Calculated properties

- gaseous P(OH)2, name: dihydroxophosphorus: binary-encounter-Bethe (BEB) theory on G0W0 levels//ωB97X-D3(BJ) (remark: this method missed its lab check) peak total electron-impact ionisation cross-section 7.42 Å²
- reaction Ni(acac)2(g) + SiH3CH3(g) → NiSi(s) + 2 Hacac(g) + 1/5 CH2CCHCCH(g) + 8/5 H2(g), Hacac: acetylacetone (enol), acac: acetylacetonate: optB88-vdW//rev-vdW-DF2 (remark: this method missed its lab check, putting depositions too far uphill) reaction energy without zero-point or thermal corrections 0.24 eV, reaction free energy at 200 °C with each gas at 1 bar -1.10 eV, reaction free energy at 300 °C with each gas at 1 bar -1.35 eV, reaction free energy at 400 °C with each gas at 1 bar -1.59 eV
- interstitial-type Zn defect near the boundary of non-crystalline Al2O3 on non-crystalline InGaZn4O7, 4.0 Å into the amorphous Al2O3 from interface 1, bonded to 5 O at charge +2: HSE06 hybrid DFT (remark: one site in one model; shallow levels aren't counted) lowest-formation-energy charge state across the whole amorphous InGaZn4O7 band gap 2 e
- Si-substituted GaSb (F-43m, Sb-site dopant fraction 6.25%, dopant concentration 1.1×10²¹ cm⁻³), periodic impurity array (q = 0), undoped r2SCAN+rVV10 latt. params., w/o SOC: LAK on r2SCAN geometries (remark: not checked against measurements) cell volume times rms matrix element of the dopant potential between valence states separated by 0.73 Å⁻¹ and lying 0.32 eV from the band edge 12 eV Å³
- the aqueous cleavage of the Ga-As bond of Ga(OH)2(H2O)-AsH2 (a cluster model of GaAs) by HF, 6 further explicit waters, etchant at 1 mol/L, a path on which the metal first binds the new group: r2SCAN-D4/SMD//B3LYP-D4 (remark: this method missed its lab check; the change with temperature is unreliable; the metal has fewer neighbors than in many solids, so may react far more easily than its film; the metal may hold too few waters; ωB97M-V's barriers on metals are below measured ones) log10 of the reaction rate per bond in 1/s from the Eyring equation at 80 °C with 1 M etchant 3.1
- HfSiO4 in I41/amd, B on Si's site next to Y on Hf's site, charge 0, Cs symmetry, local vibrational mode: the 2nd highest of 3: r2SCAN meta-GGA (remark: may lie within the host's longitudinal optical band) fraction of the mode's kinetic energy localized on the defect's B atom 0.44, fractional contribution to the mode's kinetic energy from the larger contributor of 2 oxygen atoms 1.38 Å from the defect's boron 0.13, mode kinetic energy fraction on O at 1.38 Å from the defect B atom (lower value of 2 such neighbors) 0.13, angle between the c axis and the displacement of the defect B atom 3 °
- one Mn adatom on adsorbate-free wurtzite ZnO(10-10): rev-vdW-DF2 (remark: the same calculation in r2SCAN+rVV10 missed its lab check on metal adatoms; the adatom is metastable, as it's lower once it enters or rearranges the surface) adsorption energy relative to the free atom (negative = bound) -2.397 eV
- the aqueous cleavage of the Si-Si bond of SiH2-Si on an edge of a ten-atom cage cut from silicon and capped with H, as on a (100) face (a cluster model of silicon) by water (helped by NH3), 3 further explicit waters, etchant at 1 mol/L, direct path with no adduct: LC-ωPBE-D3(BJ)/SMD//B3LYP-D4 (remark: this method missed its lab check) maximum Gibbs energy rise from the reactants or any minimum to a later transition state at 25 °C 80.4 kJ mol⁻¹, log10 of the reaction rate per bond in 1/s from the Eyring equation at 25 °C with 1 M etchant -1.3
- Zr in P63/mmc, dissolved Zn: optB86b-vdW on r2SCAN geometries (remark: the same calculation in r2SCAN missed its lab check on differences between solutes) equilibrium activation enthalpy of vacancy-assisted diffusion, with its most stable site as the zero of energy 2.96 eV
- nickel monoaluminide (NiAl) in Pm-3m, Ti randomly substituted for Al, concentration 24% on the aluminum sublattice, 11.8 per 100 sites overall: GGA-PBEsol typical Ti–Ti nearest-neighbor distance 2.97 Å, typical dNN(Ti→Al) 2.86 Å, typical dNN(Ti→Ni) 2.48 Å, typical Al–Al nearest-neighbor distance 2.86 Å, typical dNN(Al→Ni) 2.49 Å, typical Ni–Ni nearest-neighbor distance 2.85 Å
- amorphous InGaZnO_x (In/Ga/Zn molar ratio 1/4/1), H atom (neighbours Zn at 1.62 Å (which has 3 O), Ga at 1.68 Å (4 O); nearest O at 2.56 and 2.56 Å) at an O vacancy holding one H (charge +1; as H on metal; the missing O was bonded to 2 Ga and 1 Zn; nearest metals Zn at 1.6 Å, Ga at 1.7 Å, Ga at 3.1 Å, Ga at 3.1 Å and Ga at 3.3 Å): HSE06 on r2SCAN geometries (remark: such values missed their lab check, which had only other elements; a learned potential made the glass) C_Q(²H) 0.113 MHz, quadrupolar asymmetry 0.02
- inward migration of hydrogen at the Si/Ti-terminated (210) surface of TiSi, axes b < c < a, 1.0 H atoms/nm², from its most stable site on the surface to that up to 2.15 Å deep: BEEF-vdW on rescaled rev-vdW-DF2 geometries (remark: not checked against measurements) effective barrier for the overall process, ZPE not included 0.53 eV
- zinc-blende GaSb in F-43m, N on Sb's site, neutral, 1e20 defects/cm³: r2SCAN + T-matrix and Boltzmann transport (remark: this method missed its lab check) mean inverse phonon lifetime at 0.5 THz from the defect mass difference alone 0.042 ns⁻¹, mean inverse phonon lifetime at 1 THz from the defect mass difference alone 0.71 ns⁻¹, mean inverse phonon lifetime at 1.5 THz from the defect mass difference alone 6.3 ns⁻¹, mean inverse phonon lifetime at 2 THz from the defect mass difference alone 29 ns⁻¹, mean inverse phonon lifetime at 3 THz from the defect mass difference alone 21 ns⁻¹
- GeO2 on Ge(001), interstitial H (charge -1; 1.0 Å into the amorphous GeO2 from the interface; nearest its centre are H at 0.0 Å, O at 1.0 Å and Ge at 2.0 Å) in a stack: PBEsol on HSE06 geometries (remark: atoms' shifts narrowly missed their lab check; one small model of the interface; includes a wider rearrangement of the stack; atoms move off their sites; the H stays a proton, with its electrons on the stack's own atoms) initial-state O 1s BE with the defect minus that without it, for one atom 1.0 Å from the defect center 0.50 eV, initial-state Ge 2p BE with the defect minus that without it, for one atom 2.0 Å from the defect center -1.15 eV, initial-state Ge 2p BE with the defect minus that without it, for one atom 2.5 Å from the defect center 0.17 eV, initial-state O 1s BE with the defect minus that without it, for one atom 2.6 Å from the defect center -0.33 eV, initial-state Ge 2p BE with the defect minus that without it, for one atom 2.6 Å from the defect center -0.09 eV, initial-state O 1s core-level shift (CLS) in binding energy due to the defect for a single atom at 3.0 Å from its centre (3rd highest in value of 3 inequivalent sites there) -0.62 eV
- an In vacancy near the interface of Al2O3 on In-terminated InP(001), 3.5 Å into the InP from interface 1, the upper cation-terminated (001) face of InP against Al2O3, at a site bonded to 4 P: HISS (remark: one site in one model; a metastable level in HSE06; the same calculation in HSE06 missed its lab check) ε(-2/-3) − E_VBM, InP 1.39 eV
- AlCl3 adsorbed on Al-terminated Al3Ta(110) precovered with 8.6 F per nm², 1.4 nm² cell: optB88-vdW//rev-vdW-DF2 (remark: the same calculation in rev-vdW-DF2 missed its lab check on clean surfaces; the surface itself rearranges; it binds differently on the clean surface) change in adsorption energy relative to the clean surface (positive = weaker binding) 0.71 eV
- rhenium (Re) in P63/mmc, interstitial oxygen (O_{i}) diffusion: RPBE on rescaled r2SCAN geometries (remark: the same calculation in r2SCAN missed its lab check on diffusivities; reaching this path from the most stable site may cost more) Em along [001] (no ZPE) 1.07 eV, diffusion barrier along [001] with r2SCAN zero-point correction 1.03 eV
- solid Sc(thd)3, molecular crystal in C2/c with Z = 4 in the primitive cell, ordered approximant of a disordered structure: rev-vdW-DF2 (remark: this method missed its lab check on differences between like compounds; this functional's sublimation energies depend on the pseudopotentials) magnitude of the static lattice energy (vibrations neglected) 157.3 kJ mol⁻¹, enthalpy of sublimation at 298 K 154.8 kJ mol⁻¹, negative of the intermolecular contribution to the lattice energy (−U_inter) 163.4 kJ mol⁻¹, intramolecular energy change on going from the crystal conformation to the relaxed gas-phase conformation -6.0 kJ mol⁻¹
- gaseous Co2(CO)8, name: dicobalt octacarbonyl: ωB97M-V//ωB97X-D3(BJ) (remark: spin-contaminated) E(anion, optimized) − E(anion, neutral geometry) -0.68 eV
- rock salt ZnO with Y on 12.5% of the cation sites and compensating vacancies on 6.25% of the cation sites, stress-free, one quasi-random Zn39Y6O48 cell: HSE06 on r2SCAN+rVV10 geometries (remark: not checked against measurements) valence-band maximum relative to that of the wurtzite phase, aligned at the anions -0.31 eV, conduction band minimum relative to that of the wurtzite phase, anion-aligned 0.37 eV
- cubic zinc-blende ZnO with 16.7% of the cations substituted by Na and 16.7% by Ga, relaxed lattice parameters and positions (zero stress), one Zn32Na8Ga8O48 SQS, no configurational averaging: r2SCAN meta-GGA (remark: the same calculation in HSE06 missed its lab check) calculated energy gap (counting any defect levels) 1.1 eV
- 2H-aluminium nitride, pair made of a substitutional magnesium impurity at the aluminum site and a substitutional calcium impurity at the aluminum site (Mg_{Al}–Ca_{Al}), charge +1, spin 3/2, about Cs symmetry, nucleus: Mg with 4 N at 1.98 to 2.11 Å, part of the defect, 2.11 Å from the atom with the most spin: DD-PBE0 on HSE06 geometries (remark: a state with opposed spins is lower; the ground state is unsure) ²⁵Mg quadrupolar coupling constant CQ 14.4 MHz, net spin within the atom's Voronoi cell 0.006 electrons
- In-terminated InAs(001)/HfO2 heterostructure, As atom (bonded to 1 Si at 2.42 Å and 3 In at 2.67 to 2.74 Å; bonded to the added Si; 1.9 Å into the InAs from the interface) at an In dangling bond (backed by two As and one O) with Si in place of the In (charge +1; spin moment 1 μB; 0.1 Å into the InAs from the interface) in a stack: PBEsol ΔSCF on HSE06 geometries (remark: atoms' shifts narrowly missed their lab check; one small model of the interface; the mean of any spin-split line) As 3d BE shift vs. the same atom without the defect 0.16 eV
- a parallel bilayer of GaS with its upper layer shifted 5/12 of the cell's long diagonal from AbbA AbbA stacking, under a vertical pressure of 2 GPa, sites lettered from the bottom, anions in capitals, AbbA BccB is at 1/3: r2SCAN+rVV10 (remark: not checked against measurements) enthalpy (energy) relative to the AbbA BccB stacking 15.50 meV per unit cell, spacing of the atomic planes bounding the van der Waals gap 2.977 Å, potential step ΔV (upper minus lower vacuum) -13.4 mV
- 4H-carborundum, pair made of a substitutional vanadium impurity at the silicon site and a substitutional fluorine impurity at the carbon site, 4H polytype, charge +2, spin 1, on the hexagonal site of C and the quasi-cubic site of Si, about C1 symmetry, nucleus: F with 1 Si at 1.86 Å and 1 V at 2.06 Å, part of the defect, 2.06 Å from the atom with the most spin: HSE06 hybrid DFT (remark: in a test radical the isotropic part was over 25% off the all-electron value) smallest-magnitude principal value of the ¹⁹F hyperfine tensor 8.92 MHz, intermediate-magnitude principal value of the ¹⁹F hyperfine tensor -9.90 MHz, largest-magnitude principal value of the ¹⁹F hyperfine tensor 18.1 MHz, core-polarisation correction to a_iso(¹⁹F) -4.34 MHz
- amorphous In-Ga oxide (In:Ga = 1:1), O atom (neighbours Ga at 1.83 Å (which has 3 O), In at 2.06 Å (6 O), In at 2.10 Å (5 O); 2.4 Å from the defect) at an O vacancy holding one H (charge -1; as H on metal; the missing O was bonded to 1 In and 3 Ga; nearest metals In at 1.5 Å, Ga at 1.7 Å, Ga at 2.1 Å, Ga at 2.7 Å and Ga at 3.0 Å): LAK ΔSCF on r2SCAN geometries (remark: not checked against measurements; a learned potential made the glass; metals trap two of the electrons, and in HSE06 such forms are almost never as stable as charge +1; includes a lasting rearrangement of the glass; without the cell's charged background, about 0.2 eV higher per unit of positive charge) O 1s XPS binding energy shift vs. the mean over O atoms in the defect-free film -0.20 eV
- Mo(110), with half a layer of O in threefold hollows (2×1), surface Mo atom (bonded to O and 10 Mo, and to N of the adsorbate; 1.0 Å below the adsorbate-free surface's top heavy atom) beside reacted Hf(NEt2)4 (split into C12H30HfN3 (on O) and C4H10N (on Mo)), coverage 0.55 per nm²: r2SCAN ΔSCF on r2SCAN+rVV10 geometries (remark: its lab check passed, but had no case like this; other products may be lower) Mo 3d5/2 core-level binding energy relative to EF (calibrated against one experimental peak) 228.16 eV, XPS chemical shift of Mo 3d5/2 from the substrate component 0.27 eV, initial-state part of BE(Mo 3d5/2) − BE(substrate Mo 3d5/2) 0.36 eV, Mo 3d5/2 core-level shift from the substrate line (final-state part only) -0.09 eV
- TS2 for the aqueous HO2⁻ oxidation of the Si-Ge bond in the SiH2(GeH3)-GeH3 cluster model of SiGe, 1 further explicit water, etchant at 1 mol/L, multistep oxidation; at this point: Ge-O forms, Si-Ge breaks and O-O breaks: ωB97M-V/SMD//B3LYP-D4 Si-Ge WBO (bond to leaving group) 0.57, central Si atomic charge (IAO) 0.66 e, IAO partial charge of the leaving germanium atom 0.06 e
- scandium trialuminide (Al3Sc) in Pm-3m, Ta randomly substituted for Sc, c = 5.8/100 per lattice site, or 23% relative to Sc sites only, static ions, directional average: r2SCAN + Kubo-Greenwood on PBEsol geometries ρ_res 26.7 μΩ·cm, residual resistivity per unit defect concentration 4.6 μΩ cm per % of sites
- Si(111) slab with H atoms on the remaining surface sites, band of the Ge-H stretch of GeH bonded to three Si (one mode per cell) at the reacting site before the step Cl* + H* → HCl(g) (at two neighbouring top atoms (Ge-Cl and Ge-H)), 1.2 nm² supercell: r2SCAN+rVV10 average interatomic distance in the bonds that stretch 1.538 Å, Cartesian harmonic force constant k coupling the two atoms along their bond 15.1 eV/Å²
- zinc-blende gallium monophosphide, pair made of a missing gallium atom and a substitutional cadmium impurity at the gallium site (v_{Ga}–Cd_{Ga}), most stable configuration of each charge state: DD-r2SCAN (remark: the pair may not be bound; not checked against measurements) (-2/-3) level relative to the valence band maximum 1.27 eV, pressure dependence of the (-2/-3) level above EV, d(ET − EV)/dP 47 meV/GPa, d[EC − ε(-2/-3)]/dP -65 meV/GPa
- zero-bias junction of w-Al0.86B0.14N(0001) with Ta-terminated TaN(111) on both sides, thickness: 8 cation planes, alloy ordering: zigzag chains of the minority cation, electrodes: B1 TaN strained to the film, domain state: single: PBEsol on r2SCAN+rVV10 geometries (remark: the same calculation in r2SCAN+rVV10 missed its lab check; an interface reacted; includes any change in the interface's bonding) ΔφBn on switching P from pointing toward the electrode to pointing away from it -0.09 eV